Calculated properties

Within HSE, a pair made of a Nb dopant on a Hf site and a S dopant on an O site (NbHf–SO) in m-HfO2 (charge 0, spin 1/2, on the O site with 3 Hf at a mean 2.08 Å, about C1 symmetry, nucleus: Hf with 6 O at 2.04 to 2.34 Å and 1 S at 2.38 Å, 4.41 Å from the atom with the most spin) (remark: hardly checked against measurements for such a metal; the isotropic part lacks core polarization) is found to have a smallest-magnitude principal value of the ¹⁷⁷Hf hyperfine tensor of 18.7 MHz, a ¹⁷⁷Hf principal hyperfine coupling constant (middle by magnitude) of 19.0 MHz and a principal component of A(¹⁷⁷Hf) with the largest absolute value of 22.6 MHz.